First-principles data

Compound; Symmetry; System; Method; Remark; WF [eV]
InBiO2(10-10) surface; P6_3/mmc; film thickness 11.6 Å; r2SCAN meta-GGA; doubtful; 3.86
Hf2CrIn; P4/mmm; (110) surface, 6.9 Å film; r2SCAN meta-GGA; doubtful; 4.45
Ba2La4Sb3O2(101) surface; I4/mmm; film thickness 9.7 Å; WC; -; 1.40
TaS2; -; N substituting for S in a sheet, 12.5% N; DFT-LDA; doubtful; 5.31